Computed values

1. LaScO₄ (space group Cm, No. 8): GGA-PBEsol median photon energy hν for optical transitions 7.488 eV
2. Sr₂MgH₆ (space group P3̄m1, No. 164): TASK median photon energy hν for optical transitions 8.044 eV
3. MgZn₃Cd₂S₄Se₂ (space group P1, No. 1): SCAN0 median photon energy hν for optical transitions 8.084 eV
4. BaAlGaB2O7 (space group R3): r²SCAN median photon energy hν for optical transitions 12.01 eV, ΔH_mix relative to BaGa₂B₂O₇ (R32) and BaAl₂B₂O₇ (R32) -2.317 meV/atom
5. ordered Zr₀.₅Ti₀.₅O₂ (space group Pmc2₁, No. 26): HSE median photon energy hν for optical transitions 8.916 eV
6. Mg₂Pb₃Se₃Te₂ (space group Imm2, No. 44): SCAN+rVV10 median photon energy hν for optical transitions 2.781 eV
7. K₄LiAg₃Ti₂S₈ (space group P1, No. 1): r²SCAN median photon energy hν for optical transitions 4.760 eV, ΔH_mix relative to K₂Ag₂TiS₄ (P1) and K₂Li₂TiS₄ (P1) -5.228 meV/atom
8. CaF2 (space group Fm-3m): TM median photon energy hν for optical transitions 12.28 eV
9. ordered MgSn₁.₅Ge₀.₅O₃ (space group Cm, No. 8): r²SCANh median photon energy hν for optical transitions 6.056 eV
10. Ba₄Sr₄Cu₃AgSb₄ (space group P4̄3m, No. 215): GGA-PBEsol median photon energy hν for optical transitions 0.727 eV, ΔH_mix relative to BaSrAgSb (F4̄3m) and BaSrCuSb (F4̄3m) 0.483 meV/atom
11. ZrMoWO₈ (space group Cc, No. 9): SCAN median photon energy hν for optical transitions 7.128 eV
12. In₂AlPSbAs (space group Pm, No. 6): HSE median photon energy hν for optical transitions 4.206 eV